Q: What does r2SCAN+rVV10 give for HgGe2SnTe5 in P3m1 (remark: doubtful: it includes the strain energy of another functional's geometry)?
A: The E_f is -0.06 eV atom⁻¹.

Q: What does SCAN give for rhombohedral TiHfCN in R3m (remark: doubtful: it includes the strain energy of another functional's geometry)?
A: The E_f is -1.54 eV atom⁻¹.